Simulation summary

Crystal; Space group; System; Functional; Remark; Calculated band gap [eV]
Mo3NbSe8; Pmm2, #25; +1.5% uniaxial strain along [001]; GFN1-xTB (tight binding); doubtful: it relaxed to a cell whose proportions differ from the given one's by over 8%; 0.00